crystal	space group	case	theory	remark	result
wurtzite zinc oxide	P63mc, No. 186	copper substitutional on zinc next to an indium substitutional on zinc, charge +1, spin 1/2, about C1 symmetry, nucleus: Cu with 4 O at 1.91 to 2.14 Å, part of the defect and with the most spin	DD-PBE0 on HSE06 geometries	not checked against measurements	quadrupole coupling eQVzz/h of ⁶³Cu 124 MHz
alpha-aluminum oxide	R-3c, No. 167	lanthanum substitutional on aluminum next to a copper interstitial, charge 0, spin 1/2, about C1 symmetry, nucleus: Cu with 3 O at 1.95 to 2.00 Å and 1 Al at 2.17 Å, part of the defect and with the most spin	HSE06 hybrid DFT	not checked against measurements; this charge is never the stable one	quadrupole coupling eQVzz/h of ⁶³Cu 14.7 MHz; field-gradient asymmetry η 0.38